{"formula": "HgMgO2", "sg": "R-3m", "xc": "HSE", "theoretical band gap [eV]": 3.16}
{"formula": "Cr5Mo3", "sg": "P4/mmm", "xc": "DFT-LDA", "remark": "doubtful", "density of states within about 0.2 eV of the Fermi level [states/eV per atom]": 0.718}
{"formula": "Bi2CdSr2", "sg": "Cmc21", "xc": "GGA-PBEsol", "shear modulus (Hill average) [GPa]": 16.37, "Young's modulus (Hill average) [GPa]": 41.36, "Poisson's ratio (Hill average)": 0.263, "longitudinal speed of sound in a polycrystal [km/s]": 2.724, "transverse speed of sound in a polycrystal [km/s]": 1.544, "elastic Debye temperature [K]": 157.6}
{"formula": "Ti3WIn2", "sg": "P4/mmm", "xc": "r²SCAN-L", "density of states within about 0.2 eV of the Fermi level [states/eV per atom]": 0.636}